Simulation summary

monoclinic NbPt$_{6}$Ni$_{2}$(001) (C2/m, no. 12), t$_{film}$ = 11.5 Å
functional: PBEsol
density of states within about 0.2 eV of the Fermi level: 1.133 states/eV per atom

monoclinic Ti$_{4}$Mo(010) (P2$_{1}$/m, no. 11), t$_{film}$ = 8.7 Å
functional: r2SCAN
mean distance to the nearest neighbour: 2.571 Å
distance between the film's outermost nuclei: 6.700 Å
shortest distance between two atoms: 2.506 Å

triclinic HfAt$_{4}$ (P$\bar{1}$, no. 2), vanadium dopant on a hafnium site, 1-in-6 replacement
functional: HISS
net spin moment of the cell: 1 μB
largest spin moment on one atom: 2.171 μB

monoclinic NbMo$_{2}$Al$_{8}$ (C2/m, no. 12)
functional: HSE06
computed band gap: 0.00 eV

Sc3PdO (Cmcm), (110) surface, 12.7 Å film
functional: HSE06
remark: doubtful: it includes the strain energy of another functional's geometry
surface energy: 1.35 J/m2

monoclinic La$_{4}$PtAu$_{2}$Pb (Cm, no. 8)
functional: r2SCAN
density of states within about 0.4 eV of the Fermi level: 0.782 states/eV per atom
energy of mixing from La4Au3Pb and La4Pt3Pb in the Pmm2 structure: 0.134 meV/atom

tetragonal Ti$_{6}$Ru$_{4}$CuRh (I4/mmm, no. 139)
functional: PBEsol
density of states within about 0.4 eV of the Fermi level: 0.595 states/eV per atom
energy of mixing from Ti3Ru2Cu and Ti3Ru2Rh in the P4/mmm structure: -3.288 meV/atom

monoclinic La$_{2}$AgSi(010) (P2$_{1}$/m, no. 11), t$_{film}$ = 6.6 Å
functional: HSE06
remark: doubtful: it includes the strain energy of another functional's geometry
surface energy: 0.91 J/m2